DFT results

Mo_Te in free-standing monolayer 2H-MoTe₂ by dielectric-dependent range-separated hybrid r2SCAN -> ground-state charge for electron chemical potential at midgap 0.00 e, highest stable charge state 1 e, q_min (stable charge states) -1 e
vacancy of Se beside a vacancy of Se across the layer in free-standing monolayer 2H-MoSe2 by dielectric-dependent range-separated hybrid r2SCAN -> ground-state charge for electron chemical potential at midgap 0.00 e, highest stable charge state 0.00 e, q_min (stable charge states) -1 e
Ta_W–V_S complex in free-standing monolayer 2H-WS₂ by dielectric-dependent range-separated hybrid r2SCAN (remark: a charge is only barely stable) -> ground-state charge for electron chemical potential at midgap -1 e, highest stable charge state 1 e, q_min (stable charge states) -1 e
h-BN (monolayer, free-standing), defect: Pd_N by r2SCAN+rVV10 -> ground-state charge for electron chemical potential at midgap 0.00 e
Ti_Mo–V_S complex in free-standing monolayer 2H-MoS₂ by dielectric-dependent range-separated hybrid r2SCAN -> ground-state charge for electron chemical potential at midgap -1 e, highest stable charge state 1 e, q_min (stable charge states) -2 e
an adatom of Ti on free-standing monolayer GaSe by HSE -> ground-state charge for electron chemical potential at midgap 0.00 e, highest stable charge state 2 e, q_min (stable charge states) -1 e
substrate-free 1L 1T-PtSe₂ containing an intralayer Ti interstitial by dielectric-dependent range-separated hybrid r2SCAN -> ground-state charge for electron chemical potential at midgap 0.00 e, highest stable charge state 1 e, q_min (stable charge states) -1 e
substrate-free 1L-InSe with one adsorbed Sb atom by HSE -> ground-state charge for electron chemical potential at midgap 1 e, highest stable charge state 1 e, q_min (stable charge states) -1 e
selenium atom replacing zirconium in a free-standing 1T-ZrSe₂ monolayer by dielectric-dependent range-separated hybrid r2SCAN -> ground-state charge for electron chemical potential at midgap 0.00 e, highest stable charge state 0.00 e, q_min (stable charge states) -2 e
Ga on Sn's site in free-standing monolayer 1T-SnS2 by dielectric-dependent range-separated hybrid r2SCAN -> ground-state charge for electron chemical potential at midgap -1 e, highest stable charge state 1 e, q_min (stable charge states) -1 e
free-standing 2H-WSe₂ monolayer with C replacing one Se atom and a neighbouring Se atom missing from the same plane by r2SCAN+rVV10 -> ground-state charge for electron chemical potential at midgap 0.00 e
vanadium substituent on the W sublattice of unsupported monolayer 2H-WTe₂ by dielectric-dependent range-separated hybrid r2SCAN -> ground-state charge for electron chemical potential at midgap -1 e, highest stable charge state 1 e, q_min (stable charge states) -1 e
Ti-site S in free-standing TiS₃ single layer by HSE -> ground-state charge for electron chemical potential at midgap 0.00 e, only thermodynamically stable charge state 0.00 e
a vacancy of S beside a vacancy of S in the same plane in free-standing monolayer 1T-ZrS2 by dielectric-dependent range-separated hybrid r2SCAN (remark: a further charge may be stable) -> ground-state charge for electron chemical potential at midgap 2 e, highest stable charge state 2 e, q_min (stable charge states) 0.00 e
interstitial Pt inside the layer in free-standing monolayer 1T-PtS2 by rev-vdW-DF2 (remark: a further charge may be stable) -> ground-state charge for electron chemical potential at midgap 0.00 e
Mg on Ga's site in free-standing monolayer GaS by dielectric-dependent range-separated hybrid r2SCAN -> ground-state charge for electron chemical potential at midgap -1 e, highest stable charge state 1 e, q_min (stable charge states) -1 e
free-standing Janus MoSSe ML (2H) containing P at one S site by r2SCAN+rVV10 -> ground-state charge for electron chemical potential at midgap -1 e
adsorbed Cl atom on suspended monolayer SnS with the puckered, black-phosphorus-like structure by dielectric-dependent range-separated hybrid r2SCAN -> ground-state charge for electron chemical potential at midgap -1 e, highest stable charge state 1 e, q_min (stable charge states) -1 e